Task: estimate the DFT (PBEsol) result for a neutral Ta vacancy defect (site 1 of 2) in HfTiTa<sub>2</sub>Si<sub>8</sub> [Pm] (24-atom cell).
Answer: density of states within about 0.4 eV of the Fermi level 0.260 states/eV per atom

Task: estimate the DFT (PBEsol) result for a neutral Cu-on-Zn antisite in Be<sub>4</sub>CuZn [F-43m] (48-atom cell) (remark: doubtful).
Answer: density of states within about 0.4 eV of the Fermi level 0.145 states/eV per atom

Task: estimate the PBE+D3(BJ) result for a neutral Hf interstitial in HfTe2 [P-3m1] (under +1.2% of biaxial strain in the (0001) plane, 27-atom cell).
Answer: density of states within about 0.4 eV of the Fermi level 0.356 states/eV per atom

Task: estimate the PBE+D3(BJ) result for Sn<sub>4</sub>SSe<sub>5</sub>Te<sub>2</sub> [P3m1].
Answer: density of states within about 0.4 eV of the Fermi level 0.280 states/eV per atom

Task: estimate the DFT (LDA) result for TaNbS<sub>4</sub> [P-6m2] (remark: doubtful).
Answer: density of states within about 0.4 eV of the Fermi level 0.654 states/eV per atom

Task: estimate the WC result for NiPt3GeSi3 [Pm].
Answer: density of states within about 0.4 eV of the Fermi level 0.300 states/eV per atom

Q: What does DFT (PBEsol) give for a neutral Hf vacancy defect (site 5 of 5) in Hf<sub>9</sub>Zr [P-6m2] (40-atom cell)?
A: The density of states within about 0.4 eV of the Fermi level is 0.946 states/eV per atom.

Q: What does DFT (PBE) give for a neutral Ta vacancy defect in TaWC [P3m1] (27-atom cell)?
A: The density of states within about 0.4 eV of the Fermi level is 0.435 states/eV per atom.

Q: What does DFT (PBE) give for substitutional Cl on the S site (next to 3 Mo) in TaMoS<sub>4</sub> [P-6m2] (6.25% Cl)?
A: The density of states within about 0.4 eV of the Fermi level is 0.437 states/eV per atom.

Task: estimate the DFT (PBEsol) result for a neutral Fe vacancy defect (next to 10 Fe and 4 P) in schreibersite (triiron phosphide) (32-atom cell).
Answer: density of states within about 0.4 eV of the Fermi level 0.997 states/eV per atom, spin polarisation near the Fermi level -21.92 %, net spin moment of the cell 39.67 μB and largest spin moment on one atom 2.178 μB

Task: estimate the LAK result for thorium hexaboride (ThB<sub>6</sub>) [Pm-3m] (remark: doubtful: the k-mesh, or the interpolation on it, may be too coarse).
Answer: density of states within about 0.4 eV of the Fermi level 0.245 states/eV per atom

Task: estimate the LAK result for Hf<sub>2</sub>TiC<sub>3</sub> [P-3m1].
Answer: density of states within about 0.4 eV of the Fermi level 0.118 states/eV per atom